DFT results

reaction HfCp2(NH)* → HfCp2N* + H* on Hf/N-terminated HfN(100) / rev-vdW-DF2 (remark: this method puts whole depositions too far uphill; an adsorbate's ring lies on the surface, and has nearly left its metal) / reaction energy relative to isolated adsorbed species, without coadsorbate interactions: 0.26 eV
I abstraction from CH3CH2I* forming C2H5* and I* on Mo(110) functionalized with 2.3 acac per nm², 1.75 nm² cell, acac: acetylacetonate / RPBE//rev-vdW-DF2 (remark: not checked against measurements; the layer rearranges into a higher form than its reference, and a lower one may exist; the layer has a lower arrangement that the search missed) / reaction energy relative to isolated adsorbed species, without coadsorbate interactions: -1.51 eV
β-Si3N4(0001) with surface densities of 6.0 NH2/nm² and 6.0 NH/nm², etch step (*N)2Si(OH)2 + H3PO4(g) → (*N)Si(OH)2(OPO(OH)2)···*NH (H3PO4 adding across the Si-N back bond; once the site has reacted with 1 H2O; the site also has a dative bond to *NH2), simulation cell with a 1.50 nm² cross-section parallel to the surface / RPBE//r2SCAN+rVV10 (remark: not checked against measurements) / reaction energy referenced to the separated reactants: 0.40 eV
chlorine-passivated Si(100)-2×1 surface with one chlorine atom on each dimer atom, etch step (*O)(*Si)(*SiCl)SiCl + Cl2(g) → (*O)(*SiCl)SiCl2 + *SiCl (Cl2 breaking the Si-Si back bond; O inserted in one of its back bonds), computational cell spanning 1.18 nm² in the surface plane / RPBE//r2SCAN+rVV10 (remark: not checked against measurements) / ΔE_rxn from isolated reactants to product: -0.98 eV
amorphous phase of ZrO2, reaction Zr-O + H2S → Zr-SH + H-O of one molecule with one Zr-O bond, 3 typical bonds, averaged / r2SCAN+rVV10 (remark: this method missed its lab check on reaction energies; a learned potential made the glass; the search is unsure in glasses with a metal; many such bonds gave no path; at some sites the attacked bond doesn't fully break) / reaction energy ΔE referenced to the isolated molecule and the bare glass, negative if favorable: 1.26 eV
the reaction dmap* + CH3CH2OH* → Hdmap* + CH3CH2O* on Cu(111), Hdmap: 1-dimethylamino-2-propanol, dmap: 1-dimethylamino-2-propoxide / r2SCAN+rVV10//rev-vdW-DF2 (remark: not checked against measurements) / reaction energy relative to isolated adsorbed species, without coadsorbate interactions: 0.29 eV
detachment of acac from SiH in SiHOC(CH3)(CHC(CH3)(O))* on Pt(111), with both fragments remaining adsorbed, acac: acetylacetonate / RPBE//rev-vdW-DF2 (remark: not checked against measurements) / reaction energy relative to isolated adsorbed species, without coadsorbate interactions: 0.66 eV
Si32C16O48H32 model of organosilicate glass (SiCOH) in which one bridge in four is CH2, reaction Si-C + HBr → Si-Br + H-C of one molecule with one Si-C bond, for one representative 1.85 Å Si–C bond, attacked Si coordinated by 2 O and 2 C, leaving C by 2 H and 2 Si, at 110°, 110° and 111° to the breaking bond / PBE0-D3(BJ) on r2SCAN+rVV10 geometries (remark: the same calculation in r2SCAN+rVV10 missed its lab check on reaction energies; the glass is a bond-switching model) / reaction energy ΔE referenced to the isolated molecule and the bare glass, negative if favorable: -0.02 eV
the reaction cod* + O* → cyclo[CCH2CH2CHCHCH2CH2CH]* + OH* on Ir(100), cod: 1,5-cyclooctadiene / rev-vdW-DF2 (remark: not checked against measurements) / reaction energy relative to isolated adsorbed species, without coadsorbate interactions: -0.27 eV
a-SiOC (9 at.% C, H-free, Si42C10O64 supercell), reaction Si-O + H2S → Si-SH + H-O of one molecule with one Si-O bond, lowest among the bonds of this kind examined / PBE0-D3(BJ) on r2SCAN+rVV10 geometries (remark: the same calculation in r2SCAN+rVV10 missed its lab check on reaction energies; the glass is a bond-switching model) / reaction energy ΔE referenced to the isolated molecule and the bare glass, negative if favorable: -1.10 eV
clean In0.5Ga0.5As(110) surface, etch step (*As)2(*AsBr)GaBr → the surface without it + GaBr(g) (GaBr leaving; once the site has reacted with 1 Br2), simulation cell with a 1.46 nm² cross-section parallel to the surface / r2SCAN+rVV10 (remark: not checked against measurements; the alloy is an ordered stand-in) / E_rxn to the isolated products: 3.00 eV
reaction Zr(cyclo[CCHCHCHCH])* → Zr* + cyclo[CCHCHCHCH]* on Al-terminated D023-ZrAl3(110) / rev-vdW-DF2 (remark: this method puts whole depositions too far uphill) / reaction energy relative to isolated adsorbed species, without coadsorbate interactions: 1.69 eV
CH3CH(CH3)NCH* → CH3C(CH3)NCH* + H* on the Al-terminated NiAl(100) surface / rev-vdW-DF2 (remark: not checked against measurements) / reaction energy relative to isolated adsorbed species, without coadsorbate interactions: 0.52 eV
the reaction SiI2OCH(CH3)2* → CH3CH(CH3)O* + SiI2* on Si/Ti-terminated Ti5Si3(0001) / optB88-vdW//rev-vdW-DF2 (remark: not checked against measurements; the program warned about an electronic state) / reaction energy relative to isolated adsorbed species, without coadsorbate interactions: -1.14 eV
Rh(CH2CHCH2)3* dissociation into Rh(CH2CHCH2)2* and CH2CHCH2* on I-precovered Rh(111) (3.8 I/nm²), 1.57 nm² of surface per periodic cell / RPBE//rev-vdW-DF2 (remark: this method puts whole depositions too far uphill) / reaction energy relative to isolated adsorbed species, without coadsorbate interactions: -0.75 eV
α-cristobalite SiO2(101) surface with 4.9 single silanol groups/nm², reaction O-SiH2I* + OH → O-SiHI* + H2O (hydrogen abstraction by a radical; following O-H* + SiH2I2 → O-SiH2I* + HI; the grafted Si is bonded to one O of the surface), calculated in a cell of 1.63 square nanometers / HSE06-D3(BJ)//r2SCAN+rVV10 with a ωB97M-V cluster correction (remark: not checked against measurements) / reaction energy after byproduct desorption, relative to the separated reactants: -1.23 eV / relative energy of the adsorbed product state before desorption (separated reactants = 0): -1.73 eV / desorption energy E_des of the gaseous product: 0.50 eV
the reaction Ti(C6H6)* → Ti(cyclo[CCHCHCHCHCH])* + H* on Si/Ti-terminated C54-TiSi2(131) (axes a < b < c) / rev-vdW-DF2 (remark: this method puts whole depositions too far uphill) / reaction energy relative to isolated adsorbed species, without coadsorbate interactions: 0.29 eV
SiH2I2* → SiHI2* + H* on the Si-terminated Mo3Si(110) surface with 3.7 N(CH3)2/nm² preadsorbed, 1.35 nm² of surface per periodic cell / RPBE//rev-vdW-DF2 (remark: not checked against measurements; the layer rearranges into a higher form than its reference, and a lower one may exist; the search may have missed a lower arrangement of the layer) / reaction energy relative to isolated adsorbed species, without coadsorbate interactions: -0.02 eV
SiH2I2* scission to SiH2I* + I* on Si-terminated CoSi2 (111) precovered by 3.4 C5H4Et (EtCp) nm⁻², 1.49 nm² of surface per periodic cell / rev-vdW-DF2 (remark: not checked against measurements; the layer rearranges into a higher form than its reference, and a lower one may exist; the layer has a lower arrangement that the search missed) / reaction energy relative to isolated adsorbed species, without coadsorbate interactions: -0.76 eV
amorphous Si2N2O with 1.7 × 10¹⁴ NH2/cm², 3.4 × 10¹⁴ OH/cm² and 3.4 × 10¹⁴ NH/cm², etch step (*N)(*O)2Si(OH) + H2O(g) → (*O)2Si(OH)2 + *NH (H2O breaking the Si-N back bond, with a neighbouring group of the surface as the proton's relay), reacting Si initially has nearest neighbors O at 1.62, 1.63 and 1.63 Å and N at 1.71 Å and loses its bond to the one at 1.71 Å, 1.18 nm² cell / rev-vdW-DF2//r2SCAN+rVV10 (remark: not checked against measurements; its edge-sharing tetrahedra may be unusually reactive; one patch of a glass that a learned potential made; one site of one small amorphous model; the surface is metastable, as it has a lower form) / ΔE_rxn from isolated reactants to product: -0.25 eV
borosilicate glass with four B to 15 Si (modelled as Si30B8O72), reaction B-O + HCl → B-Cl + H-O of one molecule with one B-O bond, mean over 3 typical bonds / r2SCAN+rVV10 (remark: this method missed its lab check on reaction energies; the glass is a bond-switching model; at some sites the attacked bond doesn't fully break) / reaction energy ΔE referenced to the isolated molecule and the bare glass, negative if favorable: 0.52 eV
clean Si(001)-2×1, with its top layer of Sb, reaction 2 Sb (top layer) → Sb2(g) + a dimer vacancy (desorption of a group V dimer) at the two atoms of one dimer (bare Sb and bare Sb), 2.36 nm² cell / HSE06-D3(BJ)//r2SCAN+rVV10 (remark: not checked against measurements; for the first to leave a perfect terrace) / reaction energy ΔEr to the isolated products: 5.84 eV
reaction Ni(Me-amd)2* + H* → Ni(Me-amd)* + HMe-amd* on Ni(111), HMe-amd: N,N'-dimethylacetamidine, Me-amd: N,N'-dimethylacetamidinate / optB88-vdW//rev-vdW-DF2 (remark: this method puts whole depositions too far uphill) / reaction energy relative to isolated adsorbed species, without coadsorbate interactions: 0.45 eV
the reaction Ta(CH3)2(NH3)Cl2* → Ta(CH3)2(NH2)Cl2* + H* on N-terminated ε-TaN(10-11) / r2SCAN+rVV10//rev-vdW-DF2 (remark: this method puts whole depositions too far uphill; a bond is so stretched that an adsorbate may be little more than its pieces) / reaction energy relative to isolated adsorbed species, without coadsorbate interactions: -1.44 eV
reaction Ti(CH3)2(Cp)* → Ti(CH3)(Cp)* + CH3* on Si-terminated TiSi(210) (axes b < c < a) / r2SCAN+rVV10//rev-vdW-DF2 (remark: this method puts whole depositions too far uphill) / reaction energy relative to isolated adsorbed species, without coadsorbate interactions: -0.20 eV
clean (110) surface of Ta, reaction Cl* + H* → HCl (ligand's removal by adsorbed hydrogen; following HCl → Cl* + H*), cell cross-section 1.23 nm² parallel to the surface / r2SCAN+rVV10 (remark: not checked against measurements) / reaction energy ΔEr to the isolated products: 3.97 eV
reaction Cu(hfac)(cod)* → Cu(CF3C(O)CC(CF3)O)(cod)* + H* on Al/Cu-terminated η2-CuAl(001) (axes b < c < a), cod: 1,5-cyclooctadiene, hfac: hexafluoroacetylacetonate / r2SCAN+rVV10//rev-vdW-DF2 (remark: this method puts whole depositions too far uphill; an adsorbed state has a lower form, perhaps behind a barrier) / reaction energy relative to isolated adsorbed species, without coadsorbate interactions: 0.95 eV
the reaction C2* → 2 C* on Ru/Si-terminated CsCl-type RuSi(110) precovered with 12.3 Si per nm², 0.97 nm² cell / RPBE//rev-vdW-DF2 (remark: not checked against measurements; the surface itself rearranges) / reaction energy relative to isolated adsorbed species, without coadsorbate interactions: 0.28 eV
dissociation of adsorbed CH2C(C)O into adsorbed CHC(C)O and H on the Al/Ru-terminated RuAl(110) surface / rev-vdW-DF2 (remark: not checked against measurements) / reaction energy relative to isolated adsorbed species, without coadsorbate interactions: 0.42 eV
the reaction SiH3CH3* → CH3* + SiH3* on Si-terminated tetragonal MoSi2(112) precovered with 6.5 CH3 per nm², 1.24 nm² cell / rev-vdW-DF2 (remark: not checked against measurements; the surface itself rearranges; the layer rearranges into a lower form than its reference; the layer rearranges into a higher form than its reference, and a lower one may exist; the layer has a lower arrangement that the search missed; may include a further rebuilding of the surface) / reaction energy relative to isolated adsorbed species, without coadsorbate interactions: 0.68 eV
amorphous phase of In2O3, reaction In-O + HCl → In-Cl + H-O of one molecule with one In-O bond, for one 2.21 Å bond chosen for a low-energy transition state, attacked In bonded to 5 O, leaving O bonded to 4 In at 91°, 97° and 155° to that bond / PBE0-D3(BJ) on r2SCAN+rVV10 geometries (remark: the same calculation in r2SCAN+rVV10 missed its lab check on reaction energies; a learned potential made the glass; other bonds change too; the search is unsure in glasses with a metal; the molecule falls apart with no barrier; includes a lasting rearrangement of the glass) / reaction energy ΔE referenced to the isolated molecule and the bare glass, negative if favorable: -0.36 eV
fragmentation of cyclo[CH(SiH)CHCHCHCH] into Cp and SiH (all species adsorbed) on the (210) plane of HfSi (Si termination, axes ordered b < c < a) / r2SCAN+rVV10//rev-vdW-DF2 (remark: not checked against measurements) / reaction energy relative to isolated adsorbed species, without coadsorbate interactions: -0.35 eV